First-principles data

Calculations on Nb7Au (No. 123) (at p = 16 GPa) with GFN1-xTB (tight binding) (remark: doubtful: it relaxed to a cell whose proportions differ from the given one's by over 8%) yield a lowest zone-center optical phonon frequency (negative if imaginary) of 79.38 cm^-1.
With rVV10, we obtain for TiSn2Se6 (No. 12) (-3.6% [010] uniaxial strain, lateral dimensions fixed) a lowest zone-center optical phonon frequency (negative if imaginary) of 34.08 cm^-1.
Calculations on Mg2Zn2S3Te (R3m) (-0.75% biaxial strain in the (0001) plane) with HSE06 yield a lowest zone-center optical phonon frequency (negative if imaginary) of 34.15 cm^-1.
With HSE06, we obtain for damiaoite (PtIn2) ([110]–[001] shear strain: +1.5%) a lowest zone-center optical phonon frequency (negative if imaginary) of 133.5 cm^-1.